DFT results

TiPtCuIn (#216); r2SCAN; interband contribution to ε2 at 3 eV: 13; interband contribution to ε2 at 5 eV: 15
HfNi4Rh (#216); r2SCAN; interband contribution to ε2 at 0.5 eV: 94; interband contribution to ε2 at 0.75 eV: 92; interband contribution to ε2 at 1 eV: 62; interband contribution to ε2 at 1.25 eV: 45; interband contribution to ε2 at 1.5 eV: 35; interband contribution to ε2 at 2 eV: 23
Ho4Rh7Ge6 (Im-3m); r2SCAN; interband contribution to ε2 at 0.5 eV: 60; interband contribution to ε2 at 0.75 eV: 26; interband contribution to ε2 at 1 eV: 16; interband contribution to ε2 at 1.25 eV: 15; interband contribution to ε2 at 1.5 eV: 21; interband contribution to ε2 at 2 eV: 29
TmOs2Si2 (#139); r2SCAN; interband contribution to ε2 at 3 eV: 11; interband contribution to ε2 at 5 eV: 9.9
La4Ni2N (#12); r2SCAN; interband contribution to ε2 at 0.5 eV: 70; interband contribution to ε2 at 0.75 eV: 50; interband contribution to ε2 at 1 eV: 29; interband contribution to ε2 at 1.25 eV: 22; interband contribution to ε2 at 1.5 eV: 21; interband contribution to ε2 at 2 eV: 17
BaRhGa (#129); r2SCAN+rVV10; interband contribution to ε2 at 0.5 eV: 25; interband contribution to ε2 at 0.75 eV: 42; interband contribution to ε2 at 1 eV: 33; interband contribution to ε2 at 1.25 eV: 23; interband contribution to ε2 at 1.5 eV: 23; interband contribution to ε2 at 2 eV: 15
B2 HoRh; r2SCAN; interband contribution to ε2 at 0.5 eV: 79; interband contribution to ε2 at 0.75 eV: 42; interband contribution to ε2 at 1 eV: 34; interband contribution to ε2 at 1.25 eV: 21; interband contribution to ε2 at 1.5 eV: 15; interband contribution to ε2 at 2 eV: 8.8
MgRh4In3 (I4/mmm); r2SCAN; interband contribution to ε2 at 0.5 eV: 16; interband contribution to ε2 at 0.75 eV: 20; interband contribution to ε2 at 1 eV: 26; interband contribution to ε2 at 1.25 eV: 25; interband contribution to ε2 at 1.5 eV: 22; interband contribution to ε2 at 2 eV: 19
DyPt2In (#194); r2SCAN; interband contribution to ε2 at 3 eV: 10; interband contribution to ε2 at 5 eV: 7.8
ScAl3 (scandium trialuminide) (#194); r2SCAN; interband contribution to ε2 at 3 eV: 21; interband contribution to ε2 at 5 eV: 12
rock-salt ytterbium(II) oxide; r2SCAN; interband contribution to ε2 at 3 eV: 3.5; interband contribution to ε2 at 5 eV: 0.80
YScAs2 (#166); r2SCAN; interband contribution to ε2 at 0.5 eV: 2.2; interband contribution to ε2 at 0.75 eV: 0.31; interband contribution to ε2 at 1 eV: 3.0; interband contribution to ε2 at 1.25 eV: 14; interband contribution to ε2 at 1.5 eV: 15; interband contribution to ε2 at 2 eV: 12
Ca8Au2Sn (#12); r2SCAN; interband contribution to ε2 at 3 eV: 5.2; interband contribution to ε2 at 5 eV: 3.6
Sr2MgAg6 (#164); r2SCAN; interband contribution to ε2 at 0.5 eV: 95; interband contribution to ε2 at 0.75 eV: 52; interband contribution to ε2 at 1 eV: 33; interband contribution to ε2 at 1.25 eV: 24; interband contribution to ε2 at 1.5 eV: 18; interband contribution to ε2 at 2 eV: 8.2
La2CuAg3 (#69); r2SCAN; interband contribution to ε2 at 3 eV: 6.4; interband contribution to ε2 at 5 eV: 4.2
ZnC (#164); r2SCAN+rVV10; interband contribution to ε2 at 0.5 eV: 13; interband contribution to ε2 at 0.75 eV: 18; interband contribution to ε2 at 1 eV: 7.6; interband contribution to ε2 at 1.25 eV: 5.9; interband contribution to ε2 at 1.5 eV: 4.9; interband contribution to ε2 at 2 eV: 6.0
Nb5Mn4Fe (#123); r2SCAN; interband contribution to ε2 at 3 eV: 28; interband contribution to ε2 at 5 eV: 17
SrBi3 (#12); r2SCAN+rVV10; interband contribution to ε2 at 3 eV: 13; interband contribution to ε2 at 5 eV: 6.2
SrZn2In2 (#139); r2SCAN; interband contribution to ε2 at 3 eV: 15; interband contribution to ε2 at 5 eV: 4.0
Ba2YRhO6 (#225); r2SCAN; interband contribution to ε2 at 0.5 eV: 1.9; interband contribution to ε2 at 0.75 eV: 0.24; interband contribution to ε2 at 1 eV: 0.14; interband contribution to ε2 at 1.25 eV: 0.98; interband contribution to ε2 at 1.5 eV: 2.2; interband contribution to ε2 at 2 eV: 5.3
Y2NiGa2 (#12); r2SCAN; interband contribution to ε2 at 3 eV: 10; interband contribution to ε2 at 5 eV: 8.1
YSc2Mg8 (C2/m); r2SCAN; interband contribution to ε2 at 0.5 eV: 96; interband contribution to ε2 at 0.75 eV: 62; interband contribution to ε2 at 1 eV: 40; interband contribution to ε2 at 1.25 eV: 33; interband contribution to ε2 at 1.5 eV: 26; interband contribution to ε2 at 2 eV: 18
Mg2ZnSn (#123); r2SCAN; interband contribution to ε2 at 3 eV: 12; interband contribution to ε2 at 5 eV: 2.2
Cu2ZrSb2O4Se2 (#139); r2SCAN; interband contribution to ε2 at 0.5 eV: 0.03; interband contribution to ε2 at 0.75 eV: 1.3; interband contribution to ε2 at 1 eV: 2.4; interband contribution to ε2 at 1.25 eV: 16; interband contribution to ε2 at 1.5 eV: 9.3; interband contribution to ε2 at 2 eV: 11